{"formula": "manganese telluride", "sg": "#36", "xc": "PBEsol", "largest spin moment on one atom [μB]": 4.123, "experiment": "MnTe (NiAs type, P63/mmc): ordered moment 5 μB (for Mn)"}
{"formula": "Cu2RuBr6", "sg": "#148", "xc": "r2SCAN+rVV10", "largest spin moment on one atom [μB]": 0.676}
{"formula": "molybdenum tribromide", "sg": "#12", "xc": "HSE06", "largest spin moment on one atom [μB]": 2.503}
{"formula": "Cs2MoOBr5", "sg": "#107", "case": "under biaxial strain of -1.5% in the (001) plane", "xc": "PBEsol", "largest spin moment on one atom [μB]": 0.433, "energy relative to the unstrained cell [meV/atom]": 0.780, "mean in-plane stress, positive in tension [GPa]": -0.267}
{"formula": "FrRuF6", "sg": "#148", "xc": "LDA", "largest spin moment on one atom [μB]": 2.026}
{"formula": "CdRhF6", "sg": "#148", "case": "constrained to the HgRhF6 lattice", "xc": "r²SCAN", "largest spin moment on one atom [μB]": 0.646}
{"formula": "CsKFeGeTe4", "sg": "#23", "xc": "r2SCAN+rVV10", "largest spin moment on one atom [μB]": 3.510, "energy of mixing from K2FeGeTe4 and Cs2FeGeTe4 in the I-42m structure [meV/atom]": 12.26}
{"formula": "gadolinium indate", "sg": "#167", "xc": "PBEsol", "largest spin moment on one atom [μB]": 6.837}